The (010) surface of LaYIrGa (space group Amm2) (10.4 Å film) was studied in r²SCAN, where its mean nearest-neighbor separation equals 2.715 angstrom, its film thickness (nucleus to nucleus) equals 8.704 angstrom and its minimum atomic pair distance r_min equals 2.523 angstrom. SrTl₃(111) surface (space group Pm3̄m, No. 221) (16.9 Å film) was studied in r²SCAN (remark: doubtful: the cells may differ in a second way, such as a distortion that only some of them made, so their differences needn't come from the stated change), where its mean nearest-neighbor separation equals 3.389 angstrom, its film thickness (nucleus to nucleus) equals 14.55 angstrom and its minimum atomic pair distance r_min equals 3.360 angstrom. Within r²SCAN, Heusler YAu₂In(110) surface (space group Fm3̄m, No. 225) (9.7 Å film) is found to have a mean nearest-neighbor separation of 2.982 angstrom, a film thickness (nucleus to nucleus) of 7.418 angstrom and a minimum atomic pair distance r_min of 2.968 angstrom. ordered LaSe₀.₈S₀.₂(100) surface (space group I4/mmm, No. 139) (4.2 Å film) was studied in r²SCAN, where its mean nearest-neighbor separation equals 2.882 angstrom, its film thickness (nucleus to nucleus) equals 2.634 angstrom and its minimum atomic pair distance r_min equals 2.772 angstrom. The (100) surface of SrAs (space group Immm) (6.9 Å film) was studied in r²SCAN, where its mean nearest-neighbor separation equals 2.760 angstrom, its film thickness (nucleus to nucleus) equals 4.621 angstrom and its minimum atomic pair distance r_min equals 2.455 angstrom. Within r²SCAN, Ni₆In₂C(111) surface (space group Fm3̄m, No. 225) (4.3 Å film) is found to have a mean nearest-neighbor separation of 2.067 angstrom, a film thickness (nucleus to nucleus) of 2.938 angstrom and a minimum atomic pair distance r_min of 1.883 angstrom. Within HSE, ordered Sr₀.₂Ca₀.₈O(010) surface (space group C2/m, No. 12) (5.1 Å film) is found to have a mean nearest-neighbor separation of 2.291 angstrom, a film thickness (nucleus to nucleus) of 3.526 angstrom and a minimum atomic pair distance r_min of 2.196 angstrom. The (110) surface of Ti5Pd3 (space group P4/mmm) (6.1 Å film) was studied in r²SCAN, where its mean nearest-neighbor separation equals 2.653 angstrom, its film thickness (nucleus to nucleus) equals 4.266 angstrom and its minimum atomic pair distance r_min equals 2.610 angstrom.